Computed values

Task: estimate the r2SCAN+rVV10 result for Cl-adsorbed Pd(111) (θ = 15.3 Cl/nm², initially adsorbate-free surface) (simulation cell with a 0.79 nm² cross-section parallel to the surface) (remark: a rebuilt layer, which a real surface needn't reach; from a provisional projection; its electronic state is in doubt; r2SCAN+rVV10's magnetism here may be an artefact).
Answer: mean ICOHP of the intact Pd–Pd back bonds before modification, for surface Pd bonded to 1 Cl of the added atoms -0.87 eV and post-modification mean ICOHP of surviving Pd-Pd back bonds at surface Pd bonded to 1 added Cl -0.85 eV